DFT results

Task: estimate the r2SCAN+rVV10 result for the etch step (*Ge)(*Si)(*SiH)GeH + H2O(g) → (*Si)(*SiH)GeH(OH) + *GeH (H2O breaking the Ge-Ge back bond) on Si$_{0.5}$Ge$_{0.5}$(100)-(2×1):H (one H per dimer atom) (at the Ge initially bonded to H (1.54 Å), Si (2.40 Å), Si (2.46 Å) and Ge (2.44 Å), breaking its 2.44 Å bond, 1.22 nm² cell) (remark: one random arrangement of the alloy).
Answer: vibrational zero-point correction to ΔE‡ with respect to the pre-reaction adsorption complex -0.11 eV, vibrational zero-point correction to the saddle-point energy relative to the infinitely separated reactants -0.05 eV, vibrational zero-point correction to ΔE$_{ads}$ of the unreacted molecule 0.05 eV and ΔZPE of reaction, from isolated reactants to product -0.01 eV